DFT results

B3LYP-D4/C-PCM predicts that the second transition state in the aqueous cleavage of the Zn-O bond of Zn(OH)(H2O)2-OGa(OH)2(H2O) (a cluster model of an oxide of In, Ga, Zn or Sn, such as IGZO or ITO) by HCl (3 further explicit waters, etchant at 1 mol/L, its parts already together, a path on which the metal first binds the new group; at this point: Zn-O breaks) has a r(Zn–O_leaving) of 2.608 Å and a magnitude of the imaginary wavenumber of 84 cm⁻¹.
ωB97X-D3(BJ) predicts that the gas-phase formation of Zn(HCOO)(CH3) and CH4 from Zn(CH3)2 and HCOOH by protonolysis has a Zn-O distance (new bond, first product) of 2.07 Å, a MBO(Zn–O) for the new bond in the first product of 0.88, a charge on Zn in the first product from Hirshfeld population analysis of 0.56 e, a d(H–C) of the new bond in the second product of 1.10 Å and a Mayer bond order between the newly bonded H and C atoms in the second product of 1.00.
ωB97X-D3(BJ) gives the gas-phase formation of Zn(C2H5)(CH3O) and C2H6 from Zn(C2H5)2 and CH3OH by protonolysis a Zn-O distance (new bond, first product) of 1.78 Å, a MBO(Zn–O) for the new bond in the first product of 0.90, a charge on Zn in the first product from Hirshfeld population analysis of 0.55 e, a d(H–C) of the new bond in the second product of 1.10 Å and a Mayer bond order between the newly bonded H and C atoms in the second product of 0.98.
ωB97X-D3(BJ) gives the gas-phase formation of Zn(C2H5)(HCOO) and C2H6 from Zn(C2H5)2 and HCOOH by protonolysis a Zn-O distance (new bond, first product) of 2.06 Å, a MBO(Zn–O) for the new bond in the first product of 0.89, a charge on Zn in the first product from Hirshfeld population analysis of 0.55 e, a d(H–C) of the new bond in the second product of 1.10 Å and a Mayer bond order between the newly bonded H and C atoms in the second product of 0.98.